First-principles data

When a Ga atom (bonded to 5 O; 2.41 Å from the defect) at an O vacancy (charge 0; the missing O was bonded to 3 Ga; nearest metals Ga at 1.3 Å, Ga at 1.7 Å, Ga at 2.4 Å, Ga at 3.3 Å and Ga at 3.7 Å) in amorphous Ga2O3 is calculated with r2SCAN (remark: not checked against measurements; a learned potential made the glass; with the core hole its sign may differ), the initial-state Ga 1s binding-energy shift (relative to its element's mean in the defect-free film) is 0.19 eV and the initial-state Ga 1s binding-energy shift (relative to the same atom without the defect) is 0.37 eV.
We ran r2SCAN on a Ga atom (bonded to 4 O; 3.55 Å from the defect) at an O vacancy (charge +2; the missing O was bonded to 1 Ga and 3 Zn; nearest metals Ga at 2.5 Å, Zn at 2.6 Å, Zn at 2.7 Å, Zn at 2.8 Å and Ga at 3.6 Å) in amorphous Ga-Zn oxide (Ga:Zn = 1:1) (remark: not checked against measurements; a learned potential made the glass; includes a lasting rearrangement of the glass; without the cell's charged background, about 0.2 eV higher per unit of positive charge; with the core hole its sign may differ) and found that its initial-state Ga 1s binding-energy shift (relative to its element's mean in the defect-free film) is 0.32 eV and its initial-state Ga 1s binding-energy shift (relative to the same atom without the defect) is 0.32 eV.
When a Ga atom (bonded to 4 O; 2.71 Å from the defect) at interstitial H (charge -1; as H on metal; nearest metals Zn at 1.6 Å, Zn at 1.7 Å, Ga at 2.7 Å, In at 2.9 Å and In at 3.3 Å) in a-InGaZnO₄ model prepared by cooling at 3 K/ps is calculated with r2SCAN (remark: not checked against measurements; a learned potential made the glass; usually not the lowest form at this charge; without the cell's charged background, about 0.2 eV higher per unit of positive charge; with the core hole its sign may differ), the initial-state Ga 1s binding-energy shift (relative to its element's mean in the defect-free film) is -0.28 eV and the initial-state Ga 1s binding-energy shift (relative to the same atom without the defect) is -0.15 eV.
When a Ga atom (bonded to 4 O; 3.41 Å from the defect) at an O vacancy (charge 0; the missing O was bonded to 2 In and 2 Zn; nearest metals Zn at 1.6 Å, Zn at 1.9 Å, In at 2.1 Å, In at 2.5 Å and Ga at 3.4 Å) in amorphous In-Ga-Zn oxide (In:Ga:Zn = 2:1:1) is calculated with r2SCAN (remark: not checked against measurements; a learned potential made the glass; with the core hole its sign may differ), the initial-state Ga 1s binding-energy shift (relative to its element's mean in the defect-free film) is -0.28 eV and the initial-state Ga 1s binding-energy shift (relative to the same atom without the defect) is 0.03 eV.